Calculated properties

Calculations on O atoms dispersed at random in the lattice interstices of TiSi2 in Cmcm (12.1 per 100 lattice sites, begun on the site that a later DFT search found) with DFT-PBEsol yield a typical dNN(O–O) of 3.32 angstrom, a typical dNN(O→Ti) of 2.11 angstrom, a typical dNN(O→Si) of 1.73 angstrom, a typical dNN(Ti–Ti) of 3.27 angstrom, a typical dNN(Ti→Si) of 2.53 angstrom and a typical dNN(Si–Si) of 2.40 angstrom.